DFT results

When HfZr2GeO8 (I-4) is calculated with DFT (PBE), the heat of formation is -3.02 eV per atom. When an ultrathin sheet of C (-1% in-plane uniaxial strain perpendicular to the shortest lattice vector) is calculated with DFT (LDA) (remark: doubtful: the k-mesh, or the interpolation on it, may be too coarse), the total energy per atom referenced to zero strain is 2.168 meV per atom and the uniaxial stress (tension positive) is -3.114 N/m. We ran DFT (PBEsol) on Ca2CrO2Cl2 (I4/mmm) (remark: not the ground state) and found that its net spin moment is 0.57 μB per atom. We ran DFT (PBE) on HfSnSi2O8 (I-4m2) (+3% biaxial strain in the (110) plane) (remark: doubtful) and found that its total energy per atom referenced to zero strain is 17.89 meV per atom. We ran WC on RuPt (P4/mmm) (-0.8% isotropic strain within the (001) plane) and found that its theoretical band gap Eg is 0.00 eV. When LiICl2 (R-3m) (external pressure of 1.5 GPa) is calculated with PBE+SOC, the theoretical smallest valence-to-conduction band gap at the same k-point is 1.784 eV. When Al5B2P7 (Imm2) (+1.5% isotropic strain within the (001) plane) is calculated with PET-OMat-S+D3(BJ) (machine-learned potential), the total energy per atom referenced to zero strain is 4.042 meV per atom and the mean in-plane stress (negative in compression) is 2.438 GPa. When Ru2IrCo (P3m1) (+2% isotropic strain within the (0001) plane) is calculated with DFT (PBE), the density of states N(E) averaged over approximately EF ± 0.4 eV is 1.070 states/eV per atom, the DOS spin polarization near EF is -8.82 %, the maximum atom-resolved spin moment is 1.804 μ_B, the total energy per atom referenced to zero strain is 18.77 meV per atom and the mean in-plane stress (negative in compression) is 10.70 GPa. We ran DFT (PBEsol) on SnSi2CGe2 (Imm2) (under +4.5% shear between [001] and [100]) and found that its mean distance to the closest neighbouring atom is 2.218 Å, its shortest Sn–neighbor distance in the first coordination shell is 2.264 Å and its longest Sn bond length in the first coordination shell is 2.264 Å. When unstrained SiC (phase not stated) is measured, the static permittivity is 9.7 (298 K). When SiC (P3m1) (+1.5% isotropic strain within the (0001) plane) is calculated with DFT (PBE), the static dielectric constant κ is 10.6. When SnTiO3 (Imma) is calculated with MACE-MPA-0 (machine-learned potential), the lowest zone-center optical phonon frequency (negative if imaginary) is -171.1 cm-1. We ran DFT (PBEsol) on half-Heusler TiCoSb (F-43m) (-1% biaxial strain in the (111) plane) and found that its theoretical smallest valence-to-conduction band gap at the same k-point is 1.796 eV.